Simulation summary

When the reaction SiH2Cl2(g) → SiHCl2* + H* (dissociative adsorption) at the two atoms of one dimer (bare Si and bare Si) on clean Si0.25Ge0.75(001)-(2×1) at the in-plane lattice constant of Si (−3.0% strain) (surface cell area 2.36 nm²) is calculated with HSE06-D3(BJ)//r2SCAN+rVV10 (remark: r2SCAN+rVV10 missed its lab check on barriers; one random arrangement of the alloy), the forward reaction barrier from the adsorbed state is 0.20 eV, the transition-state energy relative to the separated reactants is -0.33 eV, the reverse activation barrier Ea(rev) is 2.12 eV and the overall kinetic barrier (largest cumulative energy climb between any state and a later one) is 0.20 eV.